Calculated properties

Task: estimate the HISS result for interstitial-type H defect near the boundary of non-crystalline HfO2 on non-crystalline InGa3Zn2O8 (6.3 Å inside a-InGa3Zn2O8 from interface 1, coordinated by 1 O (q = +1) or by 1 Ga and 1 Zn (q = -1)) (remark: one site in one model; shallow levels aren't counted; includes a wider rearrangement of the stack).
Answer: Fermi-level-independent charge state in the band gap of amorphous InGa3Zn2O8 1 e

Q: What does HSE06 give for an O vacancy with added H near the interface of amorphous Al2O3 on amorphous InGa3Zn2O8 (1.1 Å into the amorphous InGa3Zn2O8 from interface 1) (remark: one site in one model; shallow levels aren't counted; the passivant doesn't stay bonded at the defect; includes a wider rearrangement of the stack)?
A: The Fermi-level-independent charge state in the band gap of amorphous InGa3Zn2O8 is 3 e.